CuWTi (P4/nmm) / r2SCAN / phonon-limited basal-plane resistivity at 300 K: 11.78 μΩ cm / ρ$_{c}$ (phonon-limited, 300 K): 23.97 μΩ cm / electron-phonon mass enhancement parameter λ: 0.270 / average distance an electron travels between collisions at 300 K: 9.454 nm
Cu2CdTiS4 (I-42m) / HISS+SOC / calculated min. direct gap: 2.372 eV